α-quartz SiO2 [#154], Li interstitial defect neighboring Si-site Sn, charge 0, spin 1/2, about C1 symmetry, nucleus: O with 1 Si at 1.60 Å, 1 Li at 1.86 Å and 1 Sn at 2.07 Å, 2.07 Å from the atom with the most spin by HSE06 hybrid DFT => PAW-sphere p spin population of the atom 0.004 electrons
superlattice of alternating (100) layers of anatase TiO2 and SnO2, 2 and 2 cation planes in turn, stress-free, space group Pmna, the ideal anatase cell's axes by r2SCAN+rVV10 (remark: not checked against measurements) => a 3.850 Å, b-axis lattice constant 3.915 Å, c lattice parameter 9.933 Å, cell volume per formula unit 37.42 Å3
zincblende SiC, C-site Cl, q = +2, 1 unpaired spin, without phonon-carrier scattering by r2SCAN + T-matrix and Boltzmann transport (remark: this method missed its lab check on dopants that give free carriers; the defect's scattering is probably a little low; leaves out scattering by the defect's spin or reorientation; may not be converged in the phonon mesh) => lattice thermal conductivity at 300 K for a defect concentration of 1 × 10¹⁷ cm⁻³ 503 W/m·K, phonon heat conductivity for 1 × 10¹⁸ defects per cubic centimetre at 300 K 489 W/m·K, phonon contribution to the thermal conductivity at 300 K with 1 × 10¹⁹ defects per cm³ 406 W/m·K, phononic thermal conductivity at 300 K with 1 × 10²⁰ defects per cubic centimeter 242 W/m·K, κ_lat(300 K) at a defect concentration of 1×10²¹ cm⁻³ 114 W/m·K
reaction TaH3Cp2(g) + 2 SiH4(g) → TaSi2(s) + 5 C2H2(g) + 11/2 H2(g) by CCSD(T) with measured sublimation enthalpies and rev-vdW-DF2's formation energy of the solid => ΔH_rxn(298 K) 8.34 eV
cubic BN, N-site S neighboring N-site O, lowest formation energy configuration for each q by HSE06 hybrid DFT (remark: the pair may not be bound; not checked against measurements) => ΔE_form at ε_vol = -1.5% (hydrostatic), q = +2, EF at VBM 387 meV, ΔE_form at ε_vol = +1.5% (hydrostatic), q = +2, EF at VBM -379 meV, E_f(ε) − E_f(0) for charge state q = +2 with EF at the VBM, biaxial strain ε = -2% in the (001) plane, most favorable orientation 1004 meV, E_f(ε) − E_f(0) for charge state q = +2 with EF at the VBM, biaxial strain ε = +2% in the (001) plane, most favorable orientation -429 meV, E_form(ε = -1%) − E_form(ε = 0), uniaxial σ ∥ [110], q = +2, EF = EV, lowest-energy orientation 292 meV, E_form(ε = +1%) − E_form(ε = 0), uniaxial σ ∥ [110], q = +2, EF = EV, lowest-energy orientation -117 meV
Al3Ru2 [#139], Ru-site Re, rich limits from the elemental reference phases or the onset of spontaneous vacancy formation, neglecting secondary compound phases by RPBE on r2SCAN geometries (remark: not checked against measurements) => heat of solution of bulk rhenium at the Ru-rich limit 1.79 eV, heat of solution of bulk rhenium at the Al-rich limit 0.10 eV
TiN(111), with a full layer of NH in the places of the next N, reaction N-TiF3* + NH3 → N-TiF2(NH2)* + HF (co-reactant's ligand exchange; following N-H* + TiF4 → N-TiF3* + HF; the grafted Ti is bonded to one N of the surface), 0.93 nm² cell by transition-state theory on RPBE//r2SCAN+rVV10 (remark: r2SCAN+rVV10 missed its lab check on barriers; the products lie above the transition state) => lg(r/s⁻¹) per free surface site, gas → TS, 1 Torr, 100 °C -14.6, lg(r/s⁻¹) per free surface site, gas → TS, 1 Torr, 200 °C -11.1, lg(r/s⁻¹) per free surface site, gas → TS, 1 Torr, 300 °C -8.9, lg(r/s⁻¹) per free surface site, gas → TS, 1 Torr, 400 °C -7.2
an O vacancy near the interface of La-doped HfO2/SiO2 on Si(001), 1.0 Å into the amorphous HfO2 from interface 2, the first interface of SiO2 with HfO2, total charge 0, reaction: the O vacancy + H2 → 2 H on its cations by RPBE (remark: one path at one site in one model; not checked against measurements) => ETS − EIS 0.48 eV, reverse reaction barrier 1.00 eV, reaction energy ΔEr (EFS − EIS) -0.52 eV
ordered In0.75Al0.25As [#215], Al-site Ag, ordered phase of the alloy, optimal growth conditions for incorporation, chemical potentials of 0 eV (Ag) and -1.22 eV (Al) relative to their elemental references by r2SCAN+rVV10 with HSE06 band edges (remark: the defect may not keep this charge in a larger cell; not checked against measurements) => formation energy in the +2 charge state with the Fermi level at the valence band maximum 2.63 eV, formation energy in the +1 charge state with the Fermi level at the valence band maximum 2.21 eV
AlCl3 adsorbed on the mixed aluminum/scandium-terminated (111) face of Al3Sc already covered with 8.6 chlorine atoms per square nanometer, A = 1.16 nm² by rev-vdW-DF2 (remark: this method missed its lab check on clean surfaces; an adsorbed state may be short-lived) => E_ads (negative if bound) -0.36 eV
supported 5-atom Nb cluster on hydroxylated m-HfO2(-111) bearing 2.3 terminal and 2.3 bridging OH groups per square nanometre, most favorable adsorption geometry found, cluster unreacted with the surface by rev-vdW-DF2 (remark: the same calculation in r2SCAN+rVV10 missed its lab check; rests on an intact structure that is metastable against reacting with the surface) => energy per atom to break the cluster up completely into isolated adatoms on the surface 2.23 eV, energy required to detach a single atom from the cluster onto the bare surface as an isolated adatom 3.06 eV, energy per atom above the bulk-metal reference 2.13 eV, E_3 + E_2 − EN (adsorbed clusters, N the total number of atoms) 3.48 eV
amorphous indium gallium zinc oxide with an atomic ratio of In:Ga:Zn = 2:1:3, Zn atom (bonded to 4 O; 2.66 Å from the defect) at interstitial H (charge +1; as a hydroxyl; nearest metals Ga at 2.4 Å, Zn at 2.6 Å, Zn at 2.7 Å, In at 2.7 Å and Ga at 3.0 Å) by r2SCAN meta-GGA (remark: not checked against measurements; a learned potential made the glass; without the cell's charged background, about 0.2 eV higher per unit of positive charge; with the core hole its sign may differ) => initial-state zinc 1s core-electron binding energy minus its mean value in the film without defects 0.26 eV, initial-state chemical shift of the Zn 1s XPS binding energy from the same atom's defect-free value 0.21 eV
gaseous TaCl3I, name: trichloroiodotantalum by binary-encounter-Bethe (BEB) theory on G0W0 levels//ωB97X-D3(BJ) (remark: not checked against measurements) => total electron-impact ionization cross section Q_ion(8 eV) 0.0845 Å², total electron-impact ionization cross section Q_ion(10 eV) 0.335 Å², total electron-impact ionization cross section Q_ion(12 eV) 1.10 Å², total electron-impact ionization cross section Q_ion(15 eV) 4.11 Å², total electron-impact ionization cross section Q_ion(20 eV) 9.33 Å², total electron-impact ionization cross section Q_ion(30 eV) 15.6 Å²
monoclinic ZrO2, Zr-site Y neighboring O-site F, charge +1, spin 1/2, on the O site with 3 Zr at a mean 2.09 Å, about C1 symmetry, nucleus: Zr with 7 O at 2.05 to 2.28 Å, 2.18 Å from the atom with the most spin by r2SCAN on HSE06 geometries => CQ(⁹¹Zr) 18.0 MHz, site spin magnetisation (Voronoi-cell integration) -0.015 electrons
the reaction SiF2(CH3)2* → SiF2CH3* + CH3* on Pt(111) by harmonic transition-state theory on r2SCAN+rVV10//rev-vdW-DF2 (remark: the same calculation in rev-vdW-DF2 missed its lab check on barriers) => 200 °C forward rate constant, log10(k/s⁻¹) 1.0, 300 °C forward rate constant, log10(k/s⁻¹) 2.8, 400 °C forward rate constant, log10(k/s⁻¹) 4.0, base-10 logarithm of the per-site reverse rate constant in s⁻¹ at 300 °C and unit coverages -6.5, log10 of the fraction of gas-phase collisions with the surface that lead to reaction at 300 °C -8.4
the reaction (CH3)3CNH2* → CH3C(CH2)(CH3)NH2* + H* on Ir(111) precovered with 1.9 (Cp) per nm², 1.61 nm² cell by RPBE//rev-vdW-DF2 (remark: the layer has a lower arrangement that the search missed; the clean surface's cell may differ in width) => ΔΔE_TS (covered − clean, each vs. gas phase) 0.76 eV
uncovered (110) face of molybdenum, band of the C-H stretch of CH3 bonded to N (the higher in wavenumber of 2 such; 2 modes per cell) at the reacting site before the step NMe2* → MeN=CH2* + H* (earlier: NMe2 is adsorbed alone), simulation cell of 1.1 nm² by DFT (PBEsol) => mean length of the bonds involved in the stretch 1.110 Å
a-InGaZnO4 surface at a coverage of 6.9 OH/nm², band of the Ga-O stretch of OH bonded to Ga (one mode per cell) at the reacting site before the step O-AlCl2* + H2O → O-AlCl(OH)* + HCl (earlier: AlCl3 monomer binds at O-H and loses Cl as HCl), simulation cell of 1.2 nm² by r2SCAN+rVV10 (remark: not checked against measurements; one small patch, and a learned potential made the glass) => out-of-plane IR intensity per cell 8.0 km/mol
glassy Ga2O3, Ga atom (bonded to 4 O; to 5 O without the defect; 2.43 Å from the defect) at an O vacancy holding one H (charge +1; as H on metal; the missing O was bonded to 3 Ga; nearest metals Ga at 1.9 Å, Ga at 2.0 Å, Ga at 2.4 Å, Ga at 2.8 Å and Ga at 3.6 Å) by HSE06 on r2SCAN geometries (remark: such values missed their lab check; a learned potential made the glass) => C_Q (e²qQ/h) of ⁷¹Ga 15.7 MHz
O2 adsorbed on Al-terminated Ni2Al3(10-11) by rev-vdW-DF2 (remark: this method missed its lab check; some starts fell apart, so it may be short-lived) => E_ads (negative if bound) -3.95 eV, reaction energy of formation from gaseous H2O and gaseous H2 0.90 eV
amorphous indium gallium zinc oxide with an atomic ratio of In:Ga:Zn = 5:1:3, Zn atom (bonded to 4 O; 3.90 Å from the defect) at an O vacancy with one H 3.0 Å away (charge -1; as H on metal; the missing O was bonded to 1 Ga and 2 Zn; the metals nearest to the vacant site are Ga at 1.6 Å, Zn at 1.7 Å, Zn at 2.0 Å, Zn at 3.0 Å and Zn at 3.2 Å) by HSE06 on r2SCAN geometries (remark: such values missed their lab check; a learned potential made the glass; it may ionize in a larger cell; metals trap two of the electrons, and in HSE06 such forms are almost never as stable as charge +1) => ⁶⁷Zn quadrupole coupling constant (C_Q) 23.3 MHz
ordered In0.25Al0.75P [#215], In-site Mg, ordered compound, μi set to the pure elements by HSE06 hybrid DFT (remark: not checked against measurements) => midgap formation energy -0.13 eV, favored charge state for the Fermi level at the gap center -1 e, formation energy in the -1 charge state with the Fermi level at the valence band maximum 1.07 eV
product complex for the gas-phase ligand-exchange reaction RuF5 + SiCl4 → RuClF4 + SiCl3F, spin-3/2 state by ωB97M-V//ωB97X-D3(BJ) (remark: not checked against measurements) => 298 K enthalpy referenced to the isolated reactants -157.0 kJ mol⁻¹
reaction of Rh(CH2CHCH2)3(g) with 3/2 CH3OH(g) to give Rh(s), 3 CH3CHCH2(g) and 3/2 HCHO(g) by RPBE//rev-vdW-DF2 (remark: this method missed its lab check, putting depositions too far uphill) => reaction energy (electronic) -0.76 eV, thermodynamic driving force as ΔG of reaction at 200 °C, each gas at 1 bar -2.69 eV, thermodynamic driving force as ΔG of reaction at 300 °C, each gas at 1 bar -3.06 eV, thermodynamic driving force as ΔG of reaction at 400 °C, each gas at 1 bar -3.41 eV